Simulation summary

At the DFT-r2SCAN level, ScV2Ru5B2 (Cmmm) shows a DOS at the Fermi level of 0.51 per eV per atom. According to DFT-HSE06, Na2Ca3Al2F14 (I213) has a calculated smallest direct band-gap energy Eg,dir of 9.65 eV and a calculated energy gap including spin-orbit interaction of 9.59 eV.